Simulation summary

Task: estimate the r²SCAN on HSE06 geometries result for substitutional Be on the C site (BeC) in 4H-SiC (4H polytype, charge -1, spin 1/2, on the quasi-cubic site of C, about Cs symmetry, nucleus: Si with 3 C at 1.88 to 1.92 Å and 1 Be at 2.02 Å, 2.02 Å from the atom with the most spin, mean of 2 alike) (remark: the isotropic part lacks core polarization).
Answer: Fermi-contact hyperfine coupling a for silicon-29 -157 MHz and axial spin-dipolar term b of the ²⁹Si A-tensor (A∥ = a_iso + 2b) -28.5 MHz

Task: estimate the hybrid DFT (HSE06) result for P on Si's site next to Si on Hf's site in HfSiO4 in I41/amd (charge 0, spin 1/2, about C1 symmetry, nucleus: Si with 3 O at 1.75 to 1.78 Å, part of the defect and with the most spin) (remark: the isotropic part lacks core polarization).
Answer: Fermi-contact hyperfine coupling a for silicon-29 -2647 MHz and axial spin-dipolar term b of the ²⁹Si A-tensor (A∥ = a_iso + 2b) -46.6 MHz

Task: estimate the r²SCAN on HSE06 geometries result for the complex formed by substitutional Au and the Cr interstitial (Au_Si–Cr_i) in c-Si (charge -1, spin 2, about Cs symmetry, nucleus: Si with 3 Si at 2.34 to 2.36 Å, 1 Au at 2.48 Å and 1 Cr at 2.68 Å, 2.68 Å from the atom with the most spin, mean of 2 alike) (remark: sensitive to the k-mesh; the isotropic part lacks core polarization).
Answer: Fermi-contact hyperfine coupling a for silicon-29 29.6 MHz and axial spin-dipolar term b of the ²⁹Si A-tensor (A∥ = a_iso + 2b) 3.62 MHz

Q: What does hybrid DFT (HSE06) give for the complex formed by substitutional Al on the Si site and substitutional Sn on the Si site (AlSi–SnSi) in low quartz (SiO2) (charge 0, spin 1/2, about C1 symmetry, nucleus: Si with 4 O at 1.61 to 1.62 Å, 3.68 Å from the atom with the most spin) (remark: HSE06, which gave the structure, may spread the hole too far; the isotropic part lacks core polarization)?
A: The Fermi-contact hyperfine coupling a for silicon-29 is 9.14 MHz and the axial spin-dipolar term b of the ²⁹Si A-tensor (A∥ = a_iso + 2b) is -0.71 MHz.

Q: What does r²SCAN on HSE06 geometries give for the complex formed by substitutional B on the Si site and the F interstitial (B_Si–F_i) in zinc-blende SiGe (an ordered alloy, charge -1, spin 1/2, about C3v symmetry, nucleus: Si with 4 Ge at 2.40 to 2.41 Å, 5.97 Å from the atom with the most spin, mean of 6 alike) (remark: this charge is never the stable one; probably depends on the cell's size; the isotropic part lacks core polarization)?
A: The Fermi-contact hyperfine coupling a for silicon-29 is -12.1 MHz and the axial spin-dipolar term b of the ²⁹Si A-tensor (A∥ = a_iso + 2b) is -0.61 MHz.

Q: What does PBEsol on HSE06 geometries give for the complex formed by antisite Si on the N sublattice and substitutional Ti on the Si site (SiN–TiSi) in beta-Si3N4 in No. 176 (charge 0, spin 1/2, on the N site with 3 Si at a mean 1.73 Å, about Cs symmetry, nucleus: Si with 3 N at 1.85 to 1.99 Å, part of the defect, 2.64 Å from the atom with the most spin) (remark: the isotropic part lacks core polarization)?
A: The Fermi-contact hyperfine coupling a for silicon-29 is 8.94 MHz and the axial spin-dipolar term b of the ²⁹Si A-tensor (A∥ = a_iso + 2b) is -3.28 MHz.

Q: What does r²SCAN on HSE06 geometries give for Si on Al's site next to a vacancy of N in wurtzite AlN in P63mc (charge -3, spin 1/2, about Cs symmetry, nucleus: Si with 3 Al at 2.32 to 2.35 Å and 2 N at 2.65 to 2.66 Å, part of the defect and with the most spin) (remark: the isotropic part lacks core polarization)?
A: The Fermi-contact hyperfine coupling a for silicon-29 is -905 MHz and the axial spin-dipolar term b of the ²⁹Si A-tensor (A∥ = a_iso + 2b) is -28.4 MHz.

Task: estimate the PBEsol on HSE06 geometries result for the complex formed by substitutional Si on the As site and substitutional Zn on the Ga site (SiAs–ZnGa) in zinc-blende GaAs in No. 216 (charge -1, spin 1/2, about C3v symmetry, nucleus: Si with 3 Ga at 2.38 Å and 1 Zn at 2.55 Å, part of the defect and with the most spin) (remark: the isotropic part lacks core polarization).
Answer: Fermi-contact hyperfine coupling a for silicon-29 -39.5 MHz and axial spin-dipolar term b of the ²⁹Si A-tensor (A∥ = a_iso + 2b) -33.0 MHz

Q: What does PBEsol on HSE06 geometries give for the complex formed by substitutional Hf on the Al site and substitutional Si on the Al site (HfAl–SiAl) in theta-Al2O3 (charge -1, spin 1/2, on the Al site with 4 O at a mean 1.77 Å and the Al site with 6 O at a mean 1.93 Å, about Cs symmetry, nucleus: Si with 4 O at 1.68 to 2.11 Å, part of the defect, 2.63 Å from the atom with the most spin) (remark: the isotropic part lacks core polarization)?
A: The Fermi-contact hyperfine coupling a for silicon-29 is -32.7 MHz and the axial spin-dipolar term b of the ²⁹Si A-tensor (A∥ = a_iso + 2b) is -1.74 MHz.

Q: What does hybrid DFT (HSE06) give for P on Si's site next to P on Si's site in Si2N2O in Cmc21 (charge -1, spin 1/2, about C1 symmetry, nucleus: Si with 1 O at 1.63 Å and 3 N at 1.70 to 1.74 Å, 3.8 Å from the atom with the most spin) (remark: this charge is never the stable one; the isotropic part lacks core polarization)?
A: The Fermi-contact hyperfine coupling a for silicon-29 is -3.92 MHz and the axial spin-dipolar term b of the ²⁹Si A-tensor (A∥ = a_iso + 2b) is -0.53 MHz.

Task: estimate the r²SCAN on HSE06 geometries result for the complex formed by substitutional Si on the Hf site and substitutional Zr on the Hf site (SiHf–ZrHf) in o-HfO2 in No. 29 (charge -1, spin 1/2, about C1 symmetry, nucleus: Si with 3 O at 1.68 to 1.71 Å, part of the defect and with the most spin) (remark: the electron may be partly the host's own; the isotropic part lacks core polarization).
Answer: Fermi-contact hyperfine coupling a for silicon-29 -1754 MHz and axial spin-dipolar term b of the ²⁹Si A-tensor (A∥ = a_iso + 2b) -57.6 MHz